Al3B4InO12 in R32, valence-band holes by r²SCAN + SOC (remark: The holes are so heavy that they may hop rather than move in bands, which the calculation assumes) → Seebeck coefficient at 300 K and a carrier concentration of 1e+18 cm⁻³ 817 uV/K, Seebeck coefficient at 300 K and a carrier concentration of 1e+19 cm⁻³ 618 uV/K, Seebeck coefficient at 300 K and a carrier concentration of 1e+20 cm⁻³ 420 uV/K, Seebeck coefficient at 300 K and a carrier concentration of 1e+21 cm⁻³ 217 uV/K
hexagonal In2S4Zn in P-3m1 by r²SCAN+rVV10 → E_form -0.76 eV per atom